Simulation summary

According to r²SCAN, P6_3mc GaN with a substitutional As_N concentration of 6.1×10²⁰ cm⁻³ (1.39% of N sites) (periodically repeated neutral dopants, lattice constants fixed at the undoped r2SCAN values, no SOC) (remark: not checked against measurements) has a calculated center of gravity of the in-gap impurity band relative to the valence-band maximum of 0.12 eV, a calculated in-gap impurity band minimum (energy above the VBM) of 0.03 eV, a calculated top of the impurity band in the band gap, measured from the valence band maximum of 0.22 eV, a fractional occupation of the impurity band in the band gap of 100 %, an As-projected weight of the in-gap impurity band of 19 % and a contribution from the neighbours of As to the impurity band in the band gap of 14 %.
According to LAK on r²SCAN geometries, bulk Ge (Fd-3m) containing O_Ge defects at a site fraction of 0.781% (3.4×10²⁰ cm⁻³) (periodic array of neutral dopants, at the undoped r2SCAN lattice, site symmetry mm2, no spin-orbit coupling, conduction band edge taken at L) (remark: not checked against measurements; another form is close in energy, and other methods may prefer it; its carriers are neither clearly free nor bound) has a calculated center of gravity of the in-gap impurity band relative to the valence-band maximum of 0.32 eV, a calculated in-gap impurity band minimum (energy above the VBM) of 0.10 eV, a calculated top of the impurity band in the band gap, measured from the valence band maximum of 0.56 eV, a fractional occupation of the impurity band in the band gap of 1 %, an O-projected weight of the in-gap impurity band of 3 % and a contribution from the neighbours of O to the impurity band in the band gap of 39 %.
At the TASK on r²SCAN geometries level, cubic BN (F-43m) containing 5.3×10²¹ cm⁻³ substitutional Zn on B sites (6.25% site fraction) (neutral dopants arranged periodically, fixed undoped r2SCAN cell, without spin-orbit interaction) (remark: not checked against measurements; its carriers are neither clearly free nor bound; the valence band edge is ill-defined) shows a calculated center of gravity of the in-gap impurity band relative to the valence-band maximum of 0.13 eV, a calculated in-gap impurity band minimum (energy above the VBM) of -0.24 eV, a calculated top of the impurity band in the band gap, measured from the valence band maximum of 0.52 eV, a fractional occupation of the impurity band in the band gap of 60 %, a Zn-projected weight of the in-gap impurity band of 18 % and a contribution from the neighbours of Zn to the impurity band in the band gap of 41 %.
According to LAK on r²SCAN geometries, the R3m phase of InGaZnO$_4$ with antimony impurities occupying 6.25% of the gallium lattice sites (7.7×10²⁰ per cm³) (Ga and Zn on distinct layers, neutral supercell dopants, host r2SCAN lattice constants, 3m site symmetry, SOC neglected) (remark: not checked against measurements; another form is close in energy, and other methods may prefer it) has a calculated center of gravity of the in-gap impurity band relative to the valence-band maximum of 1.71 eV, a calculated in-gap impurity band minimum (energy above the VBM) of 1.39 eV, a calculated top of the impurity band in the band gap, measured from the valence band maximum of 1.78 eV, a fractional occupation of the impurity band in the band gap of 100 %, a Sb-projected weight of the in-gap impurity band of 30 % and a contribution from the neighbours of Sb to the impurity band in the band gap of 44 %.